formula & symmetry & theory & remark & result \\
\hline
ZrTaC$_{2}$ & P4/mmm & r2SCAN with the coupling to phonons & - & linear specific heat coefficient at the r2SCAN level 4.25 mJ/(mol K²) \\
Ag3VO4 & C2/c & HSE & - & magnetization M 0.0 μB per atom \\
Ag$_{2}$HgGeTe$_{2}$Se$_{2}$ & C2 & HSE & - & theoretical E$_{gap}$ 0.7 eV \\
Ce$_{6}$HoO$_{12}$ & R$\bar{3}$ & r²SCAN & - & ρ 6.88 g cm⁻³; energy relative to competing phases 2 meV/atom \\
SrZn$_{2}$Sb$_{2}$ & P$\bar{3}$m1 & a learned potential, harmonic, on a structure that the potential relaxed and DFT didn't & - & frequency of the softest zone-centre optic mode with a machine-learning interatomic potential (negative when imaginary) 48 1/cm; ω$_{max}$(Γ) (MLIP, no LO-TO splitting) 175 1/cm; lowest vibrational wavenumber among modes that double the unit cell (machine-learned force field, negative when imaginary) 16 1/cm; imaginary soft-mode frequency from an ML potential (most negative value, 0 if none) 0 1/cm; highest phonon wavenumber calculated with a machine-learning force field 191 1/cm; average vibrational frequency calculated with a machine-learned force field 117 1/cm \\
Cd$_{3}$Zr$_{2}$O$_{7}$ & Cmc2$_{1}$ & r²SCAN & - & κ$_{lat}$ along the a axis at 300 K from the phonon Boltzmann equation in r2SCAN 1.85 W/(m K); BTE-calculated b-direction phonon thermal conductivity κ$_{ph}$ at 300 K in r2SCAN 2.23 W/(m K); c-axis lattice thermal conductivity at 300 K from the Boltzmann transport equation with r2SCAN 2.28 W/(m K); MFP below which phonons contribute 50% of κ$_{lat}$ at 300 K (r²SCAN, BTE) 10.1 nm; κ$_{L}$ (avg., isotopically pure, 300 K, r2SCAN-BTE) 2.13 W/(m K); four-phonon contribution to the total scattering rate of heat-carrying phonons at 300 K (BTE, r2SCAN) 26.0 % \\
ordered ZnTe$_{0.25}$Se$_{0.75}$ & P$\bar{4}$3m & r²SCAN & - & average LO phonon energy 29 meV; clamped-ion dielectric constant ε$_{∞}$ for polaron modeling 6.82; static relative permittivity ε$_{s}$ entering the polaron model 9.9 \\
ErNbO4 & C2/c & HSE & 4f levels left out & theoretical direct band gap 5.39 eV; theoretical band gap with SOC 5.22 eV \\